Simulation summary

With RPBE, we obtain for diffusion of the pair of substitutional B and a vacancy on Si sites along the Σ5 (310)[001] symmetric tilt grain boundary in fluorite CoSi2 (remark: not checked against measurements) a ΔE_seg (reference: same defect in bulk CoSi₂, negative = segregation favored) of -2.09 eV.